Calculated properties

| Crystal | Symmetry | Case | Functional | Result |
|---|---|---|---|---|
| SnSe2 | - | atomically thin sheet | DFT (LDA) | CBM depth below vacuum 5.56 eV |
| orthorhombic CsTlP2S6 | Imm2 | - | DFT-PBEsol | length of lattice vector a 7.080 Å; unit cell dimension b 9.062 Å; lattice parameter c 8.363 Å; ρ 3.662 g cm⁻³; mean nearest-neighbour (NN) spacing 2.292 Å; shortest center-to-vertex distance in the S coordination polyhedron 1.981 Å |
| CrOBr | - | sheet, -3% biaxial strain in its plane | DFT-PBEsol | CBM depth below vacuum 4.49 eV |
| rhombohedral NaHF2 | R-3m | uniaxial strain ∥ [0001]: -3.6% | DFT-PBEsol | lowest zone-center optical phonon frequency (negative if imaginary) 156.5 cm^-1; ⟨ε_∞⟩ 1.722 |